Calculated properties

zirconium silicate (ZrSiO4) in I4_1/amd, nitrogen–nitrogen complex (NO–NO), charge -1, spin 1/2, about C1 symmetry, nucleus: Si with 3 O at 1.62 to 1.63 Å and 1 N at 1.71 Å, 1.71 Å from the atom with the most spin by r2SCAN on HSE06 geometries (remark: this charge is never the stable one; the isotropic part lacks core polarization) -> isotropic part of the ²⁹Si hyperfine tensor 31.4 MHz, anisotropic HF interaction constant b for ²⁹Si (defined by A∥ = a + 2b) 0.94 MHz
zirconium disilicide (ZrSi2) in Cmcm, oxygen atoms inserted at random interstitial positions, mean over directions with stationary atoms, 5.9 defects for every 100 sites of the host lattice by LDA + Kubo-Greenwood on PBEsol geometries (remark: not checked against measurements) -> residual (zero-temperature) resistivity 105 μΩ cm, ρ_res/c (c = defect concentration) 18 μΩ cm per % of sites
a-Al2O3 on a-In3GaZn2O8, O atom (bonded to 3 Al at 1.74 to 1.79 Å; 2.3 Å from the defect's centre; 5.2 Å into the amorphous Al2O3 from the interface) at an O vacancy (charge 0; 4.2 Å into the amorphous Al2O3 from the interface) in a stack by HSE06 ΔSCF (remark: atoms' shifts narrowly missed their lab check; one small model of the interface) -> ΔEB(O 1s) referenced to the average line position inside the a-Al2O3 layer without the defect 0.04 eV
aqueous conversion of [Mg(C6H5O2)(H2O)4]⁺ (octahedral, singlet, ligand bound by 1 phenolic O and 1 phenolic OH, protonated at coordinated phenolic O) to [Mg(C6H5O2)(H2O)5]⁺ (octahedral, singlet, ligand bound by 1 phenolic O, protonated at phenolic O), balanced by liquid water; ligand, in any protonation state: catecholate by ωB97M-V/SMD//B3LYP-D4 with no outer waters (remark: not checked against measurements) -> ΔG⦵ at 25 °C 9.2 kJ mol⁻¹
surface reaction HCOOH_ads → HCOO_ads + H_ads on Mo(110) with 2.7 × 10¹⁴ cm⁻² of preadsorbed N(CH3)2, surface cell area 1.12 nm² by optB88-vdW//rev-vdW-DF2 (remark: not checked against measurements) -> energy of reaction with all species adsorbed separately -1.40 eV
Ge(111) with a single hydrogen atom chemisorbed on each first-layer germanium atom, etch step (*Ge)GeBr3 + Br2(g) → *GeBr + GeBr4(g) (Br2 breaking the last Ge-Ge back bond), 1.25 nm² surface cell by RPBE//r2SCAN+rVV10 (remark: not checked against measurements) -> E(separated products) − E(separated reactants) -1.96 eV
bare θ-TaN(0001), Ta-terminated, etch step O3(g) → O (on 3 Ta) + O2 (near the surface, with no covalent bond to it) (O3 breaking its O-O bond), 0.89 nm² surface cell by r2SCAN+rVV10 (remark: not checked against measurements; no saddle was found; the surface is metastable, as it has a lower form) -> barrier height measured from the initial state of the reaction path 0.00 eV
Zn2SnO4 in P4122, As on O's site, on the 8d site with 3 Zn + 1 Sn neighbours at a mean 2.04 Å by G0W0@r2SCAN + r2SCAN relaxation energies (remark: a charge may not be stable; the host's gap may be too narrow; not converged with the cell's size; not checked against measurements) -> (2+/+) charge transition level above the VBM 2.29 eV